First-principles data

hafnium dioxide, (100) thin film, roughly 7 angstroms thick by HSEsol -> ionization energy 6.95 eV
carborundum, P(Si) in a sheet, doped with 2.78% phosphorus by HSE06 -> ionization energy 3.35 eV
BaGeP2 (1 1 0) [No. 122], 15.2 Å thick layer by HISS -> ionization energy 4.37 eV
AlBa2LiS4 (1 0 0) [No. 11], 13.7 Å thick layer by r2SCAN -> ionization energy 5.38 eV
perite BiPbO2Cl (1 1 0), 20.4 Å thick layer by WC -> ionization energy 5.44 eV
OsCs2Cl5Br (1 0 0) [No. 107], 10.9 Å thick layer by HSE12s -> ionization energy 6.50 eV
CuSrAs (11-20) [No. 194], 8.4 Å thick layer by HSE06 (remark: doubtful: this k-mesh is coarse for a metal) -> ionization energy 3.69 eV
ZrSn2S6 [P-31m], sheet, 1 layer by r2SCAN+D3(BJ) -> ionization energy 7.19 eV